Th₂N₂Te (I4/mmm) | r2SCAN shifted to the HSE06 gap+SOC | refractive index at 589 nm (across c): 3.28 | refractive index at 589 nm (along c): 2.96
ordered Rb₀.₅Na₀.₅GaCl₄ (R3̄) | r2SCAN+rVV10 shifted to the HSE06 gap | refractive index at 589 nm (across c): 1.70 | refractive index at 589 nm (along c): 1.69
PtSiS (Pca21) | r2SCAN shifted to the HSE06 gap | refractive index at 589 nm (along a): 4.23 | refractive index at 589 nm (along b): 4.26 | refractive index at 589 nm (along c): 4.21
Rb₃CoF₆ (P1̄) | r2SCAN+U shifted to the HSE06 gap | refractive index at 589 nm (at 37° from b): 1.48 | refractive index at 589 nm (at 39° from c): 1.49 | refractive index at 589 nm (at 20° from a): 1.50
ilmenite-type MnVO₃ (P1̄) | r2SCAN+U shifted to the HSE06 gap | refractive index at 589 nm (at 58° from a): 2.42 | refractive index at 589 nm (at 26° from b): 2.50 | refractive index at 589 nm (at 32° from a): 2.88
LaAgBr₄ (C2/m) | r2SCAN+rVV10 shifted to the HSE06 gap | refractive index at 589 nm (along a): 1.97 | refractive index at 589 nm (along b): 2.04 | refractive index at 589 nm (perpendicular to the ab plane): 2.05
Li₂Sn(BO₃)₂ (P3̄) | r2SCAN+rVV10 shifted to the HSE06 gap | refractive index at 589 nm (across c): 1.71 | refractive index at 589 nm (along c): 1.64
LaIBrF (R3m) | r2SCAN shifted to the HSE06 gap+SOC | refractive index at 589 nm (across c): 2.04 | refractive index at 589 nm (along c): 2.06
Ba2AlSbS5 (Pnma) | r2SCAN+rVV10 shifted to the HSE06 gap | refractive index at 589 nm (along a): 2.41 | refractive index at 589 nm (along b): 2.51 | refractive index at 589 nm (along c): 2.45
Rb₂NdYS₄ (P2/m) | r2SCAN+rVV10 shifted to the HSE06 gap | refractive index at 589 nm (perpendicular to the ab plane): 2.17 | refractive index at 589 nm (along b): 2.29 | refractive index at 589 nm (along a): 2.29
C₂H₆ClN₃OS (P2₁/c) | r2SCAN+rVV10 shifted to the HSE06 gap | refractive index at 589 nm (at 25° from a): 1.74 | refractive index at 589 nm (along b): 1.76 | refractive index at 589 nm (at 32° from c): 1.88
NaCuHfSe₃ (Pnma) | r2SCAN shifted to the HSE06 gap | refractive index at 589 nm (along a): 2.80 | refractive index at 589 nm (along b): 3.42 | refractive index at 589 nm (along c): 3.24
ordered Cs₁.₅Rb₀.₅NaAs (P3m1) | r2SCAN+rVV10 shifted to the HSE06 gap | refractive index at 589 nm (across c): 3.31 | refractive index at 589 nm (along c): 3.19
MgZnTe2 (P-4m2) | r2SCAN+rVV10 shifted to the HSE06 gap | refractive index at 589 nm (across c): 2.69 | refractive index at 589 nm (along c): 2.68
RbLiPuCl₆ (P3̄1c) | r2SCAN+rVV10 shifted to the HSE06 gap | refractive index at 589 nm (across c): 1.74 | refractive index at 589 nm (along c): 1.70
AgMg(CO₃)₂ (P1̄) | r2SCAN shifted to the HSE06 gap | refractive index at 589 nm (at 60° from b): 1.76 | refractive index at 589 nm (at 30° from c): 2.51 | refractive index at 589 nm (at 21° from a): 2.90
K₂EuWO₄(PO₄) (Ibca) | r2SCAN shifted to the HSE06 gap | refractive index at 589 nm (along a): 1.66 | refractive index at 589 nm (along b): 1.73 | refractive index at 589 nm (along c): 1.65
C₄₈H₂₆S₂ (C2) | r2SCAN+rVV10 shifted to the HSE06 gap | refractive index at 589 nm (at 13° from c): 1.92 | refractive index at 589 nm (along b): 2.05 | refractive index at 589 nm (at 25° from a): 2.88
SrSiN₂ (Cmce) | r2SCAN shifted to the HSE06 gap | refractive index at 589 nm (along a): 2.11 | refractive index at 589 nm (along b): 2.12 | refractive index at 589 nm (along c): 2.12
NH4V3O7 (P-1) | r2SCAN+U+rVV10 shifted to the HSE06 gap | refractive index at 589 nm (along a): 2.20 | refractive index at 589 nm (at 9° from c): 2.34 | refractive index at 589 nm (nearly perpendicular to the ac plane): 2.82
Tl₃TaSe₃S (R3m) | r2SCAN+rVV10 shifted to the HSE06 gap | refractive index at 589 nm (across c): 3.03 | refractive index at 589 nm (along c): 3.04
RbPbLaBr₆ (P3̄1c) | r2SCAN shifted to the HSE06 gap+SOC | refractive index at 589 nm (across c): 1.89 | refractive index at 589 nm (along c): 1.84
K₃NpF₆ (P2₁/c) | r2SCAN shifted to the HSE06 gap | refractive index at 589 nm (along b): 1.45 | refractive index at 589 nm (at 15° from c): 1.45 | refractive index at 589 nm (at 48° from a): 1.48
NpHCl₅ (C2/c) | r2SCAN+rVV10 shifted to the HSE06 gap | refractive index at 589 nm (perpendicular to the bc plane): 1.76 | refractive index at 589 nm (along b): 1.85 | refractive index at 589 nm (along c): 1.96